Computed values

Task: estimate the r²SCAN result for titanium monoarsenide (P6₃/mmc, No. 194).
Answer: E_form -1.06 eV/atom

Task: estimate the LDA result for Zr₂InN MAX phase.
Answer: atomic volume 16.6 Å³/atom

Q: What does GGA-PBEsol give for MoSi2-type Zr2Pd (I4/mmm)?
A: The net magnetization is 0.00 μB per atom.

Q: What does r²SCAN give for the RhSi₁₅C₁₆(001) surface (Cm, No. 8)?
A: The surface energy γ is 2.32 J m⁻².

Q: What does r2SCAN, at 300 K with vibrations give for Ti₄CN₃ (R3̄m, No. 166)?
A: The r2SCAN volume at 300 K including vibrational effects is 9.74 Å³/atom.

Q: What does r²SCAN give for Nb₄VZnSb₂ (I4/mcm, No. 140)?
A: The net magnetization is 0.00 μB per atom.

Q: What does r²SCAN give for interstitial F in Ti5VC6 (C2/m)?
A: The change in total cell magnetisation on addition of one fluorine atom is 0.00 Bohr magnetons.

Q: What does GGA-PBEsol give for Sr₇CuZr₈(BO₃)₁₆ (P1, No. 1)?
A: The atomic volume is 11.8 Å³/atom.

Q: What does HSE give for Ca3In2O6 (Pmc21)?
A: The calculated direct band gap is 3.84 eV, the density is 5.07 g/cm3 and the signed distance to the hull of all other phases (positive above) is 32 meV per atom.

Q: What does r²SCAN give for Zr₃In₂Al (P4/mmm, No. 123)?
A: The E_form is -0.45 eV/atom.

Q: What does r²SCAN give for Mg15HgB144N16 (R3m)?
A: The net magnetization is 0.00 μB per atom.

Q: What does DD-RSH-CAM with spin-orbit coupling give for Cs₃GeTe₃ (C2/c, No. 15)?
A: The calculated band gap is 2.46 eV.

Task: estimate the r2SCAN+rVV10, from the elastic constants result for pyrochlore Hg₂Ru₂O₇.
Answer: compressional wave speed in the polycrystal 5.79 km/s, polycrystalline transverse sound velocity 3.07 km/s and θ_D from the elastic constants C_ij 444 K

Q: What does r2SCAN+U give for Zn₁₆VW₇O₃₂ (C2, No. 5)?
A: The E_form is -1.72 eV/atom.

Q: What does r²SCAN give for the (101) surface of CaSc16Al47 (I4/mmm)?
A: The surface energy γ is 1.21 J m⁻².

Q: What does r2SCANh give for Ag8Cd15Al8SnS32 (I-4)?
A: The calculated band gap is 1.62 eV.